Task: estimate the HSE06 hybrid DFT result for interstitial C next to interstitial C in C (Fd-3m) (charge -1, spin 1/2, about C1 symmetry, nucleus: C with 3 C at 1.36 to 1.43 Å, part of the defect, 2.21 Å from the atom with the most spin).
Answer: ¹³C hyperfine A-tensor eigenvalue closest to zero 131 MHz, principal ¹³C hyperfine coupling constant of intermediate magnitude 132 MHz, largest-magnitude principal component of the carbon-13 HFC tensor 228 MHz and core-polarization contribution to the ¹³C isotropic hyperfine coupling constant -36.0 MHz

Task: estimate the HSE06 hybrid DFT result for a C$_\text{i}$-B$_\text{C}$ pair in 4H-silicon carbide (P6$_{3}$mc) (4H polytype, charge 0, spin 1/2, on the quasi-cubic site of C, about Cs symmetry, nucleus: C with 4 Si at 1.85 to 1.89 Å, 2.8 Å from the atom with the most spin, mean of 2 alike) (remark: this charge is never the stable one).
Answer: ¹³C hyperfine A-tensor eigenvalue closest to zero 16.9 MHz, principal ¹³C hyperfine coupling constant of intermediate magnitude 17.1 MHz, largest-magnitude principal component of the carbon-13 HFC tensor 22.4 MHz and core-polarization contribution to the ¹³C isotropic hyperfine coupling constant -1.18 MHz

Q: What does HSE06 hybrid DFT give for a F$_\text{i}$-C$_\text{O}$ pair in alpha-quartz silica (charge 0, spin 1/2, about C1 symmetry, nucleus: C with 1 F at 1.36 Å and 2 Si at 1.82 Å, part of the defect and with the most spin)?
A: The ¹³C hyperfine A-tensor eigenvalue closest to zero is 0.80 MHz, the principal ¹³C hyperfine coupling constant of intermediate magnitude is -2.36 MHz, the largest-magnitude principal component of the carbon-13 HFC tensor is 222 MHz and the core-polarization contribution to the ¹³C isotropic hyperfine coupling constant is -84.6 MHz.

Task: estimate the HSE06 hybrid DFT result for interstitial C in diamond cubic Si (Fd-3m) (charge +1, spin 1/2, about C2v symmetry, nucleus: C with 3 Si at 1.77 to 1.85 Å, part of the defect and with the most spin).
Answer: ¹³C hyperfine A-tensor eigenvalue closest to zero 9.38 MHz, principal ¹³C hyperfine coupling constant of intermediate magnitude 9.41 MHz, largest-magnitude principal component of the carbon-13 HFC tensor 161 MHz and core-polarization contribution to the ¹³C isotropic hyperfine coupling constant -60.1 MHz